First-principles data

amorphous SiO2 surface at a coverage of 4.1 OH per nm², C atom (in a molecule with no bond to the surface; bonded to 2 O and C) of intact adsorbed acetic acid, θ = 0.69 nm⁻²; r2SCAN ΔSCF on r2SCAN+rVV10 geometries (remark: not checked against measurements; one small patch, and a learned potential made the glass; the surface is metastable, as it has a lower form); C 1s core-level shift with respect to C bound to 2 O and another C in gaseous AcOH 0.07 eV; initial-state C 1s CLS vs. C with 2 O and one C as nearest neighbors in AcOH vapor 1.07 eV; final-state contribution to the C 1s core-level shift relative to C bonded to 2 O and C in gas-phase AcOH -1.00 eV
(2×2)-O/Ru(0001) (0.25 ML, hcp hollow), C atom (in C4F5; bonded to F and C, and to O of the surface) of reacted hexafluorobutadiene (split into F (on Ru) and C4F5 (on O and Ru)), θ = 0.99 nm⁻²; PBEsol ΔSCF on r2SCAN+rVV10 geometries (remark: not checked against measurements; other products may be lower); C 1s core-level shift relative to C bonded to 2 F and one C in gas-phase C4F6 after adding the work function of the adsorbate-free surface -3.01 eV